Calculated properties

Crystal	System	Functional	Remark	Excess energy over the rutile-type (P42/mnm) bulk crystal [meV per cation]
free-standing TiO2 in the rutile structure (P42/mnm, (001) slab, thickness = 7 cation layers)	bare	r²SCAN on r²SCAN+rVV10 geometries	not checked against measurements; these methods wrongly put other TiO2 phases below rutile	629.3